Within LAK on r2SCAN geometries, an O atom (bonded to 3 Ga and 1 Zn at 1.96 to 2.15 Å) in amorphous Ga-Zn oxide (Ga:Zn = 5:1) (defect-free, quenched sample 1) (remark: such values missed their lab check; a learned potential made the glass) is found to have a ¹⁷O quadrupolar coupling constant C_Q of 2.31 MHz.